With r2SCAN, harmonic, we obtain for Ag (Cmcm) a r2SCAN wavenumber of the lowest Γ-point optical phonon (negative when imaginary) of -39 cm^-1, a max. phonon frequency at q = 0 (r2SCAN, without NAC) of 175 cm^-1, a lowest phonon frequency at cell-doubling wave vectors from r2SCAN (negative values denote imaginary modes) of -39 cm^-1, a softest unstable phonon frequency calculated with the r2SCAN functional (negative, or 0 if there is none) of -39 cm^-1 and a maximum phonon frequency (r2SCAN) of 175 cm^-1.
Calculations on Rb2Mo3O9(SeO3) (P31c, #159) with DFT (r2SCAN) yield a bulk modulus of 45 GPa.
With r2SCAN+rVV10, we obtain for Mg2SeS (R-3m, #166) an E_f of -1.6 eV per atom.
With DFT (r2SCAN), we obtain for Ti2Ta (P6/mmm) a cell volume per atom of 18 Å3/atom.
Calculations on ZnBeSi2N4 (I-4, #82) with DFT (r2SCAN) yield an elastic shear modulus of 151 GPa and an elastic modulus of 370 GPa.
Calculations on GaGeO2N (C2/m, #12) with DFT (r2SCAN) yield a density ρ of 6.02 g/cm³ and a signed distance to the hull of all other phases (positive above) of 82 meV atom⁻¹.
With hybrid DFT (HSE06), we obtain for CdIn3SnP5 (C222_1, #20) a computed E_g^dir of 1.29 eV.
With hybrid DFT (HSE06), we obtain for CsCN3 (P-1, #2) a cell volume per atom of 20 Å3/atom.
With DFT (r2SCAN), we obtain for BeInGaSnAs4 (I-4, #82) an E_f of -0.3 eV per atom.
Calculations on MgVO2 (P4/mmm, #123) (temperature: 300) with Boltzmann equation in PET-OMat, on a structure that the potential relaxed and DFT didn't yield an off-diagonal share of the lattice thermal conductivity at 300 K in an MLIP-based BTE calculation of 1.02 %, a 4-phonon scattering normalised by total scattering for heat-transporting modes at 300 K (phonon Boltzmann equation, MLFF) of 12.9 %, a phonon mean-free-path at a normalised accumulated thermal conductivity of 0.5 at 300 K (Peierls–Boltzmann equation, ML interatomic potential) of 27.9 nm, a lattice thermal conductivity along the a axis at 300 K from the Boltzmann transport equation with a machine learning interatomic potential of 27.00 W/mK, a b-axis lattice thermal conductivity at 300 K (machine-learned interatomic potential, phonon BTE) of 27.00 W/mK and a lattice contribution to the c-axis thermal conductivity at 300 K from Boltzmann transport theory with a machine learning potential (MLP) of 23.39 W/mK.
With hybrid DFT (HSE06), we obtain for BeGaBO4 (R-3, #148) a computed E_g^dir of 6.31 eV.
With revTPSS, we obtain for SrBi4Ta2O11Te (Pmc2_1, #26) an E_f of -2.0 eV per atom.